Computed values

Q: What does HISS + transition-state theory with r2SCAN prefactors give for an O vacancy in amorphous In-Ga-Zn oxide (In:Ga:Zn = 5:1:3) (168-atom sample no. 2) (remark: a learned potential made the glass; not checked against measurements; the highest saddle's energy is only estimated; corrected for the glass's own relaxation)?
A: The log10 D (cm²/s) at 100 °C, q = +2 is -19.4, the log10 D (cm²/s) at 200 °C, q = +2 is -15.6, the log10 D (cm²/s) at 300 °C, q = +2 is -13.1 and the log10 D (cm²/s) at 400 °C, q = +2 is -11.5.

Q: What does HSE06 (relaxed in HSE06) + transition-state theory with r2SCAN prefactors give for low-density amorphous InGaZnO4 (mass density 4.75 g/cm³) containing an H_i defect (simulation cell of 168 atoms, sample ID 2) (remark: a learned potential made the glass; the activation energy is too high, to judge by measurements)?
A: The log10 D (cm²/s) at 100 °C, q = +1 is -23.7, the log10 D (cm²/s) at 200 °C, q = +1 is -19.0, the log10 D (cm²/s) at 300 °C, q = +1 is -15.9 and the log10 D (cm²/s) at 400 °C, q = +1 is -13.7.

Task: estimate the HSE06 (relaxed in HSE06) + transition-state theory with r2SCAN prefactors result for H at an interstitial site in amorphous Ga-Zn oxide (Ga:Zn = 5:1 at. ratio) (simulation cell of 174 atoms, sample ID 6) (remark: a learned potential made the glass; the activation energy is too high, to judge by measurements).
Answer: log10 defect diffusivity (cm²/s), 100 °C, EF at conduction band minimum, trapping at q = -1 -25.3, log10 defect diffusivity (cm²/s), 200 °C, EF at conduction band minimum, trapping at q = -1 -20.0, log10 defect diffusivity (cm²/s), 300 °C, EF at conduction band minimum, trapping at q = -1 -16.5 and log10 defect diffusivity (cm²/s), 400 °C, EF at conduction band minimum, trapping at q = -1 -14.0

Q: What does HISS + transition-state theory with r2SCAN prefactors give for O-vacancy defect in an a-Ga-Zn-O film composition of Ga:Zn = 1:1 (atomic) (average over samples) (remark: a learned potential made the glass; not checked against measurements)?
A: The log10 defect diffusivity (cm²/s), 100 °C, EF at conduction band minimum, trapping at q = 0 is -37.5, the log10 defect diffusivity (cm²/s), 200 °C, EF at conduction band minimum, trapping at q = 0 is -29.6, the log10 defect diffusivity (cm²/s), 300 °C, EF at conduction band minimum, trapping at q = 0 is -24.5 and the log10 defect diffusivity (cm²/s), 400 °C, EF at conduction band minimum, trapping at q = 0 is -20.9.

Task: estimate the HISS + transition-state theory with r2SCAN prefactors result for interstitial H in amorphous In-Ga-Zn oxide (In:Ga:Zn = 1:4:1) (174-atom sample no. 6) (remark: a learned potential made the glass; the activation energy is too high, to judge by measurements).
Answer: log10 D (cm²/s) at 100 °C, q = +1 -21.7, log10 D (cm²/s) at 200 °C, q = +1 -17.3, log10 D (cm²/s) at 300 °C, q = +1 -14.5 and log10 D (cm²/s) at 400 °C, q = +1 -12.5

Q: What does r2SCAN + transition-state theory give for a-In2O3 containing one V_O (simulation cell of 180 atoms, sample ID 6) (remark: a learned potential made the glass; not checked against measurements; corrected for the glass's own relaxation)?
A: The log10 D (cm²/s) at 100 °C, q = +2 is -14.8, the log10 D (cm²/s) at 200 °C, q = +2 is -11.8, the log10 D (cm²/s) at 300 °C, q = +2 is -10.0 and the log10 D (cm²/s) at 400 °C, q = +2 is -8.8.